Calculated properties

According to GGA-PBEsol, iron impurity at the CSL Σ3 (112)[1-10] symmetric tilt boundary in face-centred cubic copper (one impurity atom per 0.63 nm²) (remark: the same calculation in r2SCAN missed its lab check) has a solute segregation energy to the lowest-energy site from a substitutional site in bulk Cu (negative if bound) of 0.01 eV.